Calculated properties

NbRuSr₂O₆ (I4/m), under biaxial strain of +1.5% in the (001) plane by PBEsol -> magnetization M 0.10 Bohr magnetons per atom
RuSrO₃ (Imma) by PBE -> magnetization M 0.38 Bohr magnetons per atom [observed: RuSrO3 (GdFeO3-type orthorhombic perovskite, Pnma): saturation moment per atom 0.32 μB (approximate)]
Ni₇Fe₃Mn₂ (Fmmm), under biaxial strain of -0.5% in the (001) plane by LDA -> magnetization M 1.37 Bohr magnetons per atom
FeCoB2 (Pmn21), +3% uniaxial strain along [010] by PBEsol -> magnetization M 0.29 Bohr magnetons per atom